Simulation summary

Task: estimate the r²SCAN+D3(BJ) result for 1T-NbTe2 (-1.5% uniaxial strain along [1-100]).
Answer: near-Fermi-level density of states (DOS, window half-width ≈ 0.2 eV) 0.626 states/eV per atom, average Fermi velocity 4.597 10⁵ m/s, ΔE vs. the undeformed cell 1.763 meV/atom and uniaxial tensile stress (negative in compression) -1.452 GPa